DFT results

At the RPBE on r2SCAN geometries level, La_Cu substitutional defect in amorphous Cu50Ta50 (mean of the per-site values) (remark: not checked against measurements; a learned potential made the glass; only 1 site gave a value; sites were chosen for an easy hop of the host's atom) shows a migration energy for exchange with a neighbouring Cu vacancy of 0.10 eV.